Within BEEF-vdW, rhombohedral TiBaO3 (under biaxial strain of +0.8% in the (11-20) plane) is found to have an energy relative to the unstrained cell of 0.902 meV/atom and a mean in-plane stress, positive in tension of 1.547 GPa.
Within DD-r2SCANH, tetragonal In2LiAgSe4 (I-4) is found to have a theoretical smallest direct gap of 2.140 eV.
Measurements on SiC (β, cubic, F-43m) find a formation enthalpy of -65.3 kJ/mol (298 K). orthorhombic SiC (Imm2) was studied in DFT-PBEsol, where its formation energy equals 0.39 eV per atom.
orthorhombic Ga2AlCo4Ge (Pmmm) was studied in DFT-HSE06 (remark: doubtful), where its formation energy equals -0.21 eV per atom.